DFT results

Q: What does r²SCAN give for a sheet of Zn3CdBr8?
A: The ionization potential is 7.42 eV.

Task: estimate the HSE06@PBE result for a nanosheet of PbBr2.
Answer: ionization potential 7.63 eV

Q: What does r²SCAN give for a nanosheet of BiSbSe2Te?
A: The ionization potential is 5.84 eV.

Q: What does HSE06@PBE give for a sheet of Mo2SSe3 (+0.75% biaxial strain in its plane) (remark: doubtful)?
A: The ionization potential is 5.43 eV.

Task: estimate the r²SCAN result for a sheet of ScBiSb2Te6 (+0.5% biaxial strain in its plane) (remark: doubtful).
Answer: ionization potential 4.98 eV

Q: What does PBEsol give for a nanosheet of MoS3?
A: The ionization potential is 6.09 eV.

Q: What does HSE06 give for a sheet of MoO2 (+1% biaxial strain in its plane)?
A: The ionization potential is 7.24 eV.

Task: estimate the PBEsol result for a sheet of Sn3S2Se4 (-0.8% biaxial strain in its plane) (remark: doubtful).
Answer: ionization potential 5.89 eV

Q: What does LDA give for a sheet of Mg2SnBr6 (+3% biaxial strain in its plane)?
A: The ionization potential is 6.87 eV.

Task: estimate the revPBE result for a nanosheet of Sc2SeTe2.
Answer: ionization potential 5.30 eV

Q: What does PBEsol give for a nanosheet of Sn2GeSe6 (in-plane strain: +6%, biaxial)?
A: The ionization potential is 6.34 eV.

Q: What does PBEsol give for a nanosheet of ScInSb2Se6 (remark: doubtful)?
A: The ionization potential is 5.27 eV.

Task: estimate the PBE+D3 result for a nanosheet of Sb4Ga2Se6Te3 (remark: doubtful).
Answer: ionization potential 4.67 eV

Q: What does LAK give for a nanosheet of Al6Se5S (in-plane strain: +1%, biaxial)?
A: The ionization potential is 6.24 eV.

Task: estimate the HSEsol result for a sheet of GeCrTe3.
Answer: ionization potential 5.28 eV

Task: estimate the AM05 result for a nanosheet of ScAsSe2Te (remark: doubtful).
Answer: ionization potential 4.55 eV

Q: What does LAK give for a sheet of GeSSe (+1% biaxial strain in its plane) (remark: doubtful)?
A: The ionization potential is 6.56 eV.

Task: estimate the MS2 result for a nanosheet of SnSSe (+0.75% in-plane uniaxial strain perpendicular to the shortest lattice vector).
Answer: ionization potential 6.36 eV

Q: What does PBE give for a nanosheet of BN (in-plane strain: +2.25%, biaxial)?
A: The ionization potential is 5.91 eV.

Task: estimate the r2SCAN+SOC result for a nanosheet of WSSe.
Answer: ionization potential 5.34 eV

Q: What does LDA give for a nanosheet of SnGeSeTe (-1.6% in-plane uniaxial strain perpendicular to the shortest lattice vector) (remark: doubtful)?
A: The ionization potential is 4.18 eV.

Task: estimate the r²SCAN result for a sheet of TiSSe (+2.4% uniaxial strain in its plane, at right angles to a shortest lattice vector, other dimensions held).
Answer: ionization potential 5.58 eV

Task: estimate the PBE+D3(BJ) result for a nanosheet of PbI2 (in-plane strain: +1%, biaxial).
Answer: ionization potential 6.44 eV

Task: estimate the revPBE result for a nanosheet of ZrNCl (in-plane strain: +1.2%, biaxial).
Answer: ionization potential 6.46 eV

Q: What does LDA give for a nanosheet of BiSbTe3 (in-plane strain: +3.2%, biaxial)?
A: The ionization potential is 5.50 eV.

Task: estimate the r2SCAN+D3(BJ) result for a nanosheet of HfTe2I2.
Answer: ionization potential 5.50 eV

Task: estimate the PBE+D3 result for a nanosheet of GaTe.
Answer: ionization potential 5.30 eV

Task: estimate the PBEsol result for a nanosheet of ZrPtSe2Te2 (remark: doubtful).
Answer: ionization potential 4.71 eV

Task: estimate the PBEsol result for a nanosheet of LiBiCl4 (in-plane strain: +1.5%, biaxial).
Answer: ionization potential 7.56 eV

Q: What does rSCAN give for a nanosheet of GaSbSe2Te (remark: doubtful)?
A: The ionization potential is 5.55 eV.

Task: estimate the PBEsol0 result for a sheet of SnS2 (+4% uniaxial strain along a shortest lattice vector, other dimensions held).
Answer: ionization potential 7.84 eV

Task: estimate the r²SCAN result for a nanosheet of SnPtSe4.
Answer: ionization potential 5.78 eV